First-principles data

When the (001) surface of Ca2GaTaO6 (P21/c) (against: GaN) is calculated with band alignment (HSE06, as a correction to r2SCAN) (remark: from the mean of two faces 2.0 eV apart; about 1.8 eV more on a face of like energy), the valence-band discontinuity ΔE_v seen by holes from GaN (HSE06 hybrid functional) is 0.28 eV.